Calculated properties

* ZB GaAs, tin substitutional on gallium (Sn_Ga), charge state +1: r2SCAN meta-GGA separation between the tin atom and each of its 4 nearest arsenic atoms 2.60 Å, Sn–As stretching force constant for the 4 nearest As neighbors 6.8 eV/Å²